Simulation summary

gas-phase reaction B(OMe)3 + H2O → B(OH)(OMe)2 + MeOH
functional: transition-state theory on ωB97M-V//PBE0-D3(BJ)
remark: not checked against measurements; the barrier from the reactants' complex may be much higher
log10 of the pseudo-first-order rate constant in s⁻¹ at 100 Pa of co-reactant and 200 °C: -7.7
log10 of the pseudo-first-order rate constant in s⁻¹ at 100 Pa of co-reactant and 300 °C: -5.9
log10 of the pseudo-first-order rate constant in s⁻¹ at 100 Pa of co-reactant and 400 °C: -4.6

gas-phase reaction GaMe2(OiPr) + H2O → GaMe2(OH) + iPrOH
functional: transition-state theory on ωB97M(2)//PBE0-D3(BJ)
remark: not checked against measurements; the saddle lies below the separated products; the reactants first form a complex; the barrier from the reactants' complex may be much higher
log10 of the pseudo-first-order rate constant in s⁻¹ at 100 Pa of co-reactant and 200 °C: 5.5
log10 of the pseudo-first-order rate constant in s⁻¹ at 100 Pa of co-reactant and 300 °C: 4.9
log10 of the pseudo-first-order rate constant in s⁻¹ at 100 Pa of co-reactant and 400 °C: 4.4

the gas-phase reaction Sb(SiMe3)3 + HF → Sb(SiMe3)2F + SiHMe3
functional: transition-state theory on ωB97M(2)//PBE0-D3(BJ)
remark: not checked against measurements; the barrier from the reactants' complex may be much higher
log10 of the pseudo-first-order rate constant in s⁻¹ at 100 Pa of co-reactant and 200 °C: -18.5
log10 of the pseudo-first-order rate constant in s⁻¹ at 100 Pa of co-reactant and 300 °C: -14.6
log10 of the pseudo-first-order rate constant in s⁻¹ at 100 Pa of co-reactant and 400 °C: -11.9

gas-phase reaction ZnI2 + H2O → ZnI(OH) + HI
functional: transition-state theory on CCSD(T)//ωB97M-V
remark: not checked against measurements; the saddle lies below the separated products; the barrier from the reactants' complex may be much higher
log10 of the pseudo-first-order rate constant in s⁻¹ at 100 Pa of co-reactant and 200 °C: -5.4
log10 of the pseudo-first-order rate constant in s⁻¹ at 100 Pa of co-reactant and 300 °C: -3.7
log10 of the pseudo-first-order rate constant in s⁻¹ at 100 Pa of co-reactant and 400 °C: -2.5

the gas-phase reaction CoCl2(tmeda) + H2 → CoHCl(tmeda) + HCl, tmeda: tetramethylethylenediamine
functional: transition-state theory on CCSD(T)//ωB97M-V
remark: not checked against measurements; the saddle lies below the separated products; oxidative addition wasn't searched
log10 of the pseudo-first-order rate constant in s⁻¹ at 100 Pa of co-reactant and 200 °C: -9.7
log10 of the pseudo-first-order rate constant in s⁻¹ at 100 Pa of co-reactant and 300 °C: -7.2
log10 of the pseudo-first-order rate constant in s⁻¹ at 100 Pa of co-reactant and 400 °C: -5.5

gas-phase reaction AlHMe2 + HF → AlMe2F + H2
functional: transition-state theory on ωB97M(2)//ωB97M-V
remark: not checked against measurements; the reactants first form a complex; the barrier from the reactants' complex may be much higher
log10 of the pseudo-first-order rate constant in s⁻¹ at 100 Pa of co-reactant and 200 °C: 6.5
log10 of the pseudo-first-order rate constant in s⁻¹ at 100 Pa of co-reactant and 300 °C: 5.9
log10 of the pseudo-first-order rate constant in s⁻¹ at 100 Pa of co-reactant and 400 °C: 5.4

the gas-phase reaction Ni(dmamp)2 + HF → NiF(dmamp) + Hdmamp, dmamp: 1-dimethylamino-2-methyl-2-propoxo
functional: transition-state theory on ωB97M(2)//PBE0-D3(BJ)
remark: not checked against measurements; the saddle lies below the separated products; far from the other functionals; a ground state's spin is unsure; the reactants first form a complex; the products need a change of spin; the barrier from the reactants' complex may be much higher
log10 of the pseudo-first-order rate constant in s⁻¹ at 100 Pa of co-reactant and 200 °C: -0.5
log10 of the pseudo-first-order rate constant in s⁻¹ at 100 Pa of co-reactant and 300 °C: 1.6
log10 of the pseudo-first-order rate constant in s⁻¹ at 100 Pa of co-reactant and 400 °C: 1.8

gas-phase reaction HfEt4 + NH3 → HfEt3(NH2) + C2H6
functional: transition-state theory on ωB97M-V//PBE0-D3(BJ)
remark: not checked against measurements; the barrier from the reactants' complex may be much higher
log10 of the pseudo-first-order rate constant in s⁻¹ at 100 Pa of co-reactant and 200 °C: -1.4
log10 of the pseudo-first-order rate constant in s⁻¹ at 100 Pa of co-reactant and 300 °C: -0.8
log10 of the pseudo-first-order rate constant in s⁻¹ at 100 Pa of co-reactant and 400 °C: -0.4

the gas-phase reaction Rh(allyl)(chd) + NH3 → Rh(NH2)(chd) + propene, chd: 1,3-cyclohexadiene
functional: transition-state theory on r2SCAN-D4//PBE0-D3(BJ)
remark: not checked against measurements; the saddle lies below the separated products; the barrier from the reactants' complex may be much higher
log10 of the pseudo-first-order rate constant in s⁻¹ at 100 Pa of co-reactant and 200 °C: -4.0
log10 of the pseudo-first-order rate constant in s⁻¹ at 100 Pa of co-reactant and 300 °C: -2.8
log10 of the pseudo-first-order rate constant in s⁻¹ at 100 Pa of co-reactant and 400 °C: -2.0

gas-phase reaction Ru(EtCp)2 + H2 → Ru(EtCp)H + EtCpH
functional: transition-state theory on ωB97M-V//PBE0-D3(BJ)
remark: not checked against measurements; the saddle lies below the separated products; oxidative addition wasn't searched
log10 of the pseudo-first-order rate constant in s⁻¹ at 100 Pa of co-reactant and 200 °C: -27.1
log10 of the pseudo-first-order rate constant in s⁻¹ at 100 Pa of co-reactant and 300 °C: -21.5
log10 of the pseudo-first-order rate constant in s⁻¹ at 100 Pa of co-reactant and 400 °C: -17.6

the gas-phase reaction SiH2I2 + H2O → SiH2I(OH) + HI
functional: transition-state theory on ωB97M(2)//PBE0-D3(BJ)
remark: not checked against measurements; the barrier from the reactants' complex may be much higher
log10 of the pseudo-first-order rate constant in s⁻¹ at 100 Pa of co-reactant and 200 °C: -2.9
log10 of the pseudo-first-order rate constant in s⁻¹ at 100 Pa of co-reactant and 300 °C: -2.0
log10 of the pseudo-first-order rate constant in s⁻¹ at 100 Pa of co-reactant and 400 °C: -1.3

gas-phase reaction GeI4 + HF → GeFI3 + HI
functional: transition-state theory on PBE0-D3(BJ)
remark: not checked against measurements; the barrier from the reactants' complex may be much higher
log10 of the pseudo-first-order rate constant in s⁻¹ at 100 Pa of co-reactant and 200 °C: -9.8
log10 of the pseudo-first-order rate constant in s⁻¹ at 100 Pa of co-reactant and 300 °C: -7.5
log10 of the pseudo-first-order rate constant in s⁻¹ at 100 Pa of co-reactant and 400 °C: -5.9

gas-phase reaction ReO3Me + H2O → ReO3(OH) + CH4
functional: transition-state theory on PBE0-D3(BJ)
remark: not checked against measurements; the barrier from the reactants' complex may be much higher
log10 of the pseudo-first-order rate constant in s⁻¹ at 100 Pa of co-reactant and 200 °C: -13.1
log10 of the pseudo-first-order rate constant in s⁻¹ at 100 Pa of co-reactant and 300 °C: -10.4
log10 of the pseudo-first-order rate constant in s⁻¹ at 100 Pa of co-reactant and 400 °C: -8.4

gas-phase reaction VO(OiPr)3 + H2O → VO(OH)(OiPr)2 + iPrOH
functional: transition-state theory on PBE0-D3(BJ)
remark: not checked against measurements; the barrier from the reactants' complex may be much higher
log10 of the pseudo-first-order rate constant in s⁻¹ at 100 Pa of co-reactant and 200 °C: -2.5
log10 of the pseudo-first-order rate constant in s⁻¹ at 100 Pa of co-reactant and 300 °C: -1.6
log10 of the pseudo-first-order rate constant in s⁻¹ at 100 Pa of co-reactant and 400 °C: -0.9

gas-phase reaction Nb(NMe2)5 + H2O → Nb(NMe2)4(OH) + HNMe2
functional: transition-state theory on r2SCAN-D4//PBE0-D3(BJ)
remark: not checked against measurements; the reactants first form a complex; the barrier from the reactants' complex may be much higher
log10 of the pseudo-first-order rate constant in s⁻¹ at 100 Pa of co-reactant and 200 °C: 3.1
log10 of the pseudo-first-order rate constant in s⁻¹ at 100 Pa of co-reactant and 300 °C: 2.9
log10 of the pseudo-first-order rate constant in s⁻¹ at 100 Pa of co-reactant and 400 °C: 2.7

the gas-phase reaction Ge2H6 + H2O → GeH3(OH) + GeH4
functional: transition-state theory on ωB97M-V//PBE0-D3(BJ)
remark: not checked against measurements; the barrier from the reactants' complex may be much higher
log10 of the pseudo-first-order rate constant in s⁻¹ at 100 Pa of co-reactant and 200 °C: -17.5
log10 of the pseudo-first-order rate constant in s⁻¹ at 100 Pa of co-reactant and 300 °C: -13.8
log10 of the pseudo-first-order rate constant in s⁻¹ at 100 Pa of co-reactant and 400 °C: -11.2